Calculated properties

ωB97M-V//r2SCAN+rVV10 run on fluorinated α-phase Al2O3(0001) with 10.2 F per square nanometre, reaction Al* + CO(g) → Al(CO)* at a top Al atom (originally bonded to 3 F and 3 O), 1.37 nm² cell of a rebuilt version of the surface (remark: not checked against measurements; the starting site has a lower form; the surface has many rebuilt forms, and lower ones may exist) finished: reaction energy of the ligand uptake step = -0.78 eV
r2SCAN+rVV10 run on amorphous AlF3, reaction AlBr2* + F* + HBr(g) → AlBr3* + HF(g) at a top Al atom (originally bonded to 5 F), 1.39 nm² surface cell (remark: not checked against measurements; a state may be metastable; one site of one small amorphous model) finished: reaction energy of the ligand uptake step = 1.18 eV
r2SCAN+rVV10 run on pristine amorphous HfO2 surface, reaction Hf* + CH3OH(g) → Hf(OCH3)* + H* (on O) at a top Hf atom (originally bonded to 5 O), 1.19 nm² surface cell (remark: not checked against measurements; one patch of a glass that a learned potential made) finished: reaction energy of the ligand uptake step = -2.43 eV